Compound  Space group  Theory  Result
orthorhombic Sn3WV12  Pmmm, orthorhombic  DFT (r2SCAN)  formation energy from the elements -0.09 eV atom⁻¹
hexagonal GaZn3GdBaO7  P63mc, hexagonal  DFT (r2SCAN)  electric field gradient (EFG) V_zz at gallium nuclei 2.12 ×10²¹ V/m²; Ga quadrupolar asymmetry parameter η_Q 0.00; absolute value of eQV_zz/h at the gallium nucleus 8.78 MHz; highest nuclear quadrupole resonance frequency of gallium 4.39 MHz
trigonal VMg2O3  P-3m1, trigonal  GW (G0W0@r2SCAN)  theoretical minimum vertical gap between the valence and conduction bands 3.18 eV; theoretical electronic band gap E_g with SOC included 2.92 eV; Z_VBM 0.71; quasiparticle renormalization factor Z at the CBM 0.82
monoclinic MnNiAg2O4  P2/m, monoclinic  r2SCAN+U  number of electrons in occupied 2p states per O atom 5.1; barycentre of the filled part of the O 2p band referenced to the valence band edge E_v -4.11 eV